Simulation summary

NiCuF6 (R-3, #148) by LDA => DOS near EF (about ±0.2 eV) 0.531 states/eV per atom, near-EF spin polarization -92.65 %, highest spin moment of any atom 0.626 μ_B